Simulation summary

γ-Ca2SiO4 (Pnma), at 600 K
functional: r2SCAN
κL: 3.9 W/(m·K)
isotopically pure lattice thermal conductivity: 3.9 W/(m·K)
lattice thermal conductivity including grain-boundary scattering (100 nm grains): 3.2 W/(m·K)
lattice thermal diffusivity: 1.4 mm²/s
volumetric specific heat at constant volume: 2.72 MJ/(m³ K)
anharmonic phonon line width in % of frequency (heat-capacity-weighted average): 3.2